First-principles data

We ran r2SCAN on r2SCAN+rVV10 geometries on a vacuum-separated HfO2 (-111) slab containing 6 cation layers and constructed from the monoclinic structure (space group P21/c) (bare, doped with 1 Y for Hf and 1 interstitial H per 44 Å² cell, dopants in the outermost cation layer) (remark: not checked against measurements) and found that its solution energy (taking up bixbyite Y2O3 and H2O and giving off monoclinic HfO2) is -1.725 eV per Y and its ΔE_vac(doped) − ΔE_vac(undoped) with ΔE_vac taken as dopant-side face minus far face is -0.99 eV.

When a T-phase (P42/nmc) ZrO2 (101) film with 6 layers of metal ions and vacuum on both sides (indices based on a 3.6 × 3.6 × 5.2 Å unit cell, no adsorbates, 2 Y_Zr + 1 V_O per 45 Å² cell, dopants at the slab center) is calculated with PBEsol on r2SCAN+rVV10 geometries (remark: not checked against measurements; the doped film is only metastable), the solution energy E_sol with respect to C-type Y2O3 and monoclinic ZrO2 is -0.169 eV per Y and the absolute change on doping in the vacuum-level difference between the two faces is 0.05 eV.

When a vacuum-separated Hf0.5Zr0.5O2 (-111) slab containing 6 cation layers and constructed from the monoclinic structure (space group P21/c) (Hf and Zr in alternate planes, bare, doped with 2 Y for Hf and 1 O vacancy per 44 Å² cell, dopants in the middle layers) is calculated with r2SCAN+rVV10 (remark: not checked against measurements), the solution energy E_sol with respect to C-type Y2O3 and monoclinic HfO2 is 0.749 eV per Y and the absolute change on doping in the vacuum-level difference between the two faces is 0.43 eV.

We ran LDA on r2SCAN+rVV10 geometries on an unsupported ultrathin film of alpha-phase Al2O3 (corundum, R-3c) consisting of 8 cation layers parallel to (10-10) (indexed on a 4.8 × 4.8 × 13.0 Å cell, 2×1 cell, bare, doped with 1 Y for Al per 123 Å² cell, dopants in the second cation layer) (remark: not checked against measurements) and found that its solution energy (taking up bixbyite Y2O3 and giving off corundum) is -1.048 eV per Y and its ΔE_vac(doped) − ΔE_vac(undoped) with ΔE_vac taken as dopant-side face minus far face is 0.09 eV.